Calculated properties

Ni2AuSn in Pmmn was studied in DFT-r2SCAN, where its R at λ = 450 nm equals 44 %, its R at λ = 550 nm equals 42 %, its R at λ = 633 nm equals 44 % and its R at λ = 650 nm equals 45 %.

La2Pd4Zn3Ga in P-4m2 was studied in DFT-r2SCAN, where its R at λ = 450 nm equals 49 %, its R at λ = 550 nm equals 59 %, its R at λ = 633 nm equals 59 % and its R at λ = 650 nm equals 60 %.

the lanthanum rhodium bismuth arsenide La2Rh4BiAs3 in P-4m2, no. 115 was studied in DFT-r2SCAN, where its R at λ = 450 nm equals 42 %, its R at λ = 550 nm equals 44 %, its R at λ = 633 nm equals 47 % and its R at λ = 650 nm equals 47 %.

Within DFT-r2SCAN, HfTi2Pd in P4mm is found to have a R at λ = 450 nm of 49 %, a R at λ = 550 nm of 56 %, a R at λ = 633 nm of 62 % and a R at λ = 650 nm of 63 %.

Within DFT-r2SCAN, the zirconium zinc nitride Zr4Zn2N in Fd-3m, no. 227 is found to have a R at λ = 450 nm of 52 %, a R at λ = 550 nm of 52 %, a R at λ = 633 nm of 52 % and a R at λ = 650 nm of 53 %.

Within DFT-r2SCAN, intermetallic Pd3CuAu4 in C2/m, no. 12 is found to have a R at λ = 450 nm of 51 %, a R at λ = 550 nm of 56 %, a R at λ = 633 nm of 60 % and a R at λ = 650 nm of 61 %.

Within DFT-r2SCAN, the holmium nickel germanide HoNiGe in Pnma, no. 62 is found to have a R at λ = 450 nm of 40 %, a R at λ = 550 nm of 43 %, a R at λ = 633 nm of 47 % and a R at λ = 650 nm of 48 %.

the barium zinc aluminum silicide Ba2Zn3Al4Si in P-4m2, no. 115 was studied in DFT-r2SCAN, where its R at λ = 450 nm equals 58 %, its R at λ = 550 nm equals 55 %, its R at λ = 633 nm equals 56 % and its R at λ = 650 nm equals 55 %.

Within r2SCAN+U, CrRuO4 in Cmmm is found to have a R at λ = 450 nm of 21 %, a R at λ = 550 nm of 24 %, a R at λ = 633 nm of 25 % and a R at λ = 650 nm of 27 %.

Within DFT-r2SCAN, the strontium palladium gallium germanide Sr2PdGa3Ge4 in P-4m2, no. 115 is found to have a R at λ = 450 nm of 50 %, a R at λ = 550 nm of 56 %, a R at λ = 633 nm of 57 % and a R at λ = 650 nm of 56 %.

Within DFT-r2SCAN, the calcium magnesium gold nitride Ca2MgAuN in P4/mmm, no. 123 is found to have a R at λ = 450 nm of 25 %, a R at λ = 550 nm of 20 %, a R at λ = 633 nm of 19 % and a R at λ = 650 nm of 24 %.

Within DFT-r2SCAN, intermetallic Pt2Ag2Au3 in C2/m, no. 12 is found to have a R at λ = 450 nm of 54 %, a R at λ = 550 nm of 59 %, a R at λ = 633 nm of 63 % and a R at λ = 650 nm of 63 %.

intermetallic YScPtAg in P4mm, no. 99 was studied in DFT-r2SCAN, where its R at λ = 450 nm equals 27 %, its R at λ = 550 nm equals 47 %, its R at λ = 633 nm equals 56 % and its R at λ = 650 nm equals 56 %.

intermetallic Rh4CuAl3 in R-3m, no. 166 was studied in DFT-r2SCAN, where its R at λ = 450 nm equals 50 %, its R at λ = 550 nm equals 47 %, its R at λ = 633 nm equals 54 % and its R at λ = 650 nm equals 55 %.

Cr3Si-type Mo3Si was studied in DFT-r2SCAN, where its R at λ = 450 nm equals 61 %, its R at λ = 550 nm equals 58 %, its R at λ = 633 nm equals 59 % and its R at λ = 650 nm equals 59 %.

intermetallic Mg2Pd5 in C2/c, no. 15 was studied in DFT-r2SCAN, where its R at λ = 450 nm equals 56 %, its R at λ = 550 nm equals 60 %, its R at λ = 633 nm equals 62 % and its R at λ = 650 nm equals 62 %.

the strontium iridium palladium antimonide Sr2IrPd3Sb4 in P-4m2, no. 115 was studied in DFT-r2SCAN, where its R at λ = 450 nm equals 34 %, its R at λ = 550 nm equals 43 %, its R at λ = 633 nm equals 54 % and its R at λ = 650 nm equals 57 %.

Within r2SCAN+rVV10, Hg2SeS in P-4m2, no. 115 is found to have a R at λ = 450 nm of 31 %, a R at λ = 550 nm of 31 %, a R at λ = 633 nm of 28 % and a R at λ = 650 nm of 28 %.

Within DFT-r2SCAN, Ti5Si2P in I4/mcm, no. 140 is found to have a R at λ = 450 nm of 46 %, a R at λ = 550 nm of 50 %, a R at λ = 633 nm of 48 % and a R at λ = 650 nm of 48 %.

Within DFT-r2SCAN, the calcium palladium arsenide Ca3Pd4As4 in Pmmm, no. 47 is found to have a R at λ = 450 nm of 38 %, a R at λ = 550 nm of 38 %, a R at λ = 633 nm of 39 % and a R at λ = 650 nm of 40 %.

IrO2F in Cc, no. 9 was studied in DFT-r2SCAN, where its R at λ = 450 nm equals 26 %, its R at λ = 550 nm equals 36 %, its R at λ = 633 nm equals 38 % and its R at λ = 650 nm equals 40 %.

Within r2SCAN+U, the strontium manganese molybdenum oxide Sr3Mn2MoO9 in P-3m1, no. 164 is found to have a R at λ = 450 nm of 17 %, a R at λ = 550 nm of 16 %, a R at λ = 633 nm of 22 % and a R at λ = 650 nm of 23 %.

La2HfPt4Ge3 in P-4m2 was studied in DFT-r2SCAN, where its R at λ = 450 nm equals 42 %, its R at λ = 550 nm equals 41 %, its R at λ = 633 nm equals 46 % and its R at λ = 650 nm equals 46 %.

the calcium scandium indium oxide CaScIn4O8 in R3m, no. 160 was studied in DFT-r2SCAN, where its R at λ = 450 nm equals 9 %, its R at λ = 550 nm equals 8 %, its R at λ = 633 nm equals 4 % and its R at λ = 650 nm equals 4 %.

Within DFT-r2SCAN, ZrAsP in P4/nmm, no. 129 is found to have a R at λ = 450 nm of 52 %, a R at λ = 550 nm of 57 %, a R at λ = 633 nm of 54 % and a R at λ = 650 nm of 53 %.

Within DFT-r2SCAN, intermetallic YMg2Ir in Cmcm, no. 63 is found to have a R at λ = 450 nm of 49 %, a R at λ = 550 nm of 49 %, a R at λ = 633 nm of 49 % and a R at λ = 650 nm of 50 %.

Within DFT-r2SCAN, the calcium scandium niobium nitride Ca4ScNb3N8 in R-3m, no. 166 is found to have a R at λ = 450 nm of 33 %, a R at λ = 550 nm of 27 %, a R at λ = 633 nm of 17 % and a R at λ = 650 nm of 16 %.

La4AgSnO in Cmcm was studied in DFT-r2SCAN, where its R at λ = 450 nm equals 41 %, its R at λ = 550 nm equals 44 %, its R at λ = 633 nm equals 49 % and its R at λ = 650 nm equals 50 %.

intermetallic Ag14InBi in P4/mmm, no. 123 was studied in DFT-r2SCAN, where its R at λ = 450 nm equals 67 %, its R at λ = 550 nm equals 82 %, its R at λ = 633 nm equals 81 % and its R at λ = 650 nm equals 82 %.

Y3Mg3IrPd2 in P-62m was studied in DFT-r2SCAN, where its R at λ = 450 nm equals 44 %, its R at λ = 550 nm equals 54 %, its R at λ = 633 nm equals 64 % and its R at λ = 650 nm equals 64 %.

Nb3S4 in P63/m was studied in DFT-r2SCAN, where its R at λ = 450 nm equals 42 %, its R at λ = 550 nm equals 43 %, its R at λ = 633 nm equals 39 % and its R at λ = 650 nm equals 39 %.

intermetallic Sr3Pd3Zn in Cmcm, no. 63 was studied in DFT-r2SCAN, where its R at λ = 450 nm equals 43 %, its R at λ = 550 nm equals 49 %, its R at λ = 633 nm equals 50 % and its R at λ = 650 nm equals 51 %.